HSE gives S4At2O15 (P1) a calculated monolayer energy gap of 3.80 eV. HSE predicts that Y3TeI7 (P3m1) has a calculated monolayer energy gap of 3.27 eV. r2SCAN+rVV10 predicts that PdSr3 (Cmcm) has a calculated monolayer energy gap of 0.00 eV. HSE predicts that GdO2H2I (P2_1/m) has a calculated monolayer energy gap of 3.66 eV. HSE predicts that YbOBr (P4/nmm) has a calculated monolayer energy gap of 3.79 eV. HSE gives AlSbO3 (P2_12_12_1) a calculated monolayer energy gap of 5.86 eV. HSE predicts that SnBi2Se4 (R-3m) has a calculated monolayer energy gap of 0.99 eV. r2SCAN+rVV10 gives TiHfSe4 (P2/m) a calculated monolayer energy gap of 0.17 eV and a calculated monolayer bandgap with SOC of 0.00 eV. HSE gives Ti3SBr7 (P3m1) a calculated monolayer energy gap of 2.10 eV. r2SCAN+U+rVV10 predicts that CrFeO2F2 (Pmm2) has a calculated monolayer energy gap of 1.93 eV. HSE predicts that B2S3 (P2_1/c) has a calculated monolayer energy gap of 3.72 eV. HSE predicts that AlGeTe3 (P-31m) has a calculated monolayer energy gap of 1.99 eV. HSE gives NaH4I (Immm) (remark: The exfoliation energy lies outside the usual range, so it may be wrong) a calculated monolayer energy gap of 5.48 eV. r2SCAN+rVV10 predicts that PaOSCl (R3m) has a calculated monolayer energy gap of 2.01 eV, a calculated monolayer direct band gap of 2.20 eV and a calculated monolayer bandgap with SOC of 1.70 eV. r2SCAN+rVV10 predicts that InTeI (P2_1/c) has a calculated monolayer energy gap of 2.33 eV, a calculated monolayer direct band gap of 2.35 eV and a calculated monolayer bandgap with SOC of 2.10 eV. HSE gives NiPSe3 (C2/m) a calculated monolayer energy gap of 2.59 eV. r2SCAN+rVV10 predicts that Hf2SbSe2 (R-3m) has a calculated monolayer energy gap of 0.00 eV. r2SCAN+rVV10 gives YBr3 (R-3) a calculated monolayer energy gap of 4.57 eV. r2SCAN+rVV10 predicts that RbLiGe (C2/m) has a calculated monolayer energy gap of 0.00 eV. HSE predicts that Mg3Cu2Cl8 (C2/m) has a calculated monolayer energy gap of 4.89 eV. HSE gives Cr3TeI6Cl (P3m1) a calculated monolayer energy gap of 1.65 eV. HSE predicts that InAsTe3 (P21/m) has a calculated monolayer energy gap of 0.36 eV. HSE gives C15H10AgN5O4 (P2_1) a calculated monolayer energy gap of 3.30 eV. HSE predicts that PuOI (P4/nmm) has a calculated monolayer energy gap of 2.74 eV.